| Formula | Space group | System | Method | Result |
|---|---|---|---|---|
| Heusler TaCo2Al | - | - | PBEsol+DMFT | max. long-lived d moment (PM state) 0.497 μ_B; largest instantaneous d-shell magnetic moment 1.457 μ_B |
| ordered Hf0.5Ti0.5Nb2Ga3 | #12 | - | TM | near-Fermi-level density of states (DOS, window half-width ≈ 0.4 eV) 0.476 states/eV per atom |
| InB2P2As | P3m1 | (11-20) surface, 7.0 Å film | DFT (LDA) | ionisation energy 5.2 eV |
| CuIn2Se3Cl(010) slab | #8 | t_film = 4.1 Å | DFT-HSE06 | conduction band minimum below the vacuum level 4.3 eV |
| Sr2BiI(11-20) slab | #166 | t_film = 4.9 Å | DFT-HSE06 | ionisation energy 4.1 eV |
| K2RuF2Cl4 | #12 | Cs_K, 1 in every 8 substituted | DFT-PBEsol | total magnetic moment per cell 8 μ_B; largest atomic spin magnetic moment 1.199 μ_B |
| V2ZnN(11-20) slab | #166 | t_film = 5.7 Å | DFT-PBEsol | surface energy per unit area 2.6 J m-2 |
| Ta3TiV2C6 | #156 | neutral Vac_Ta (site 3 of 3), 48-atom simulation cell | DFT-r2SCAN | near-Fermi-level density of states (DOS, window half-width ≈ 0.4 eV) 0.331 states/eV per atom |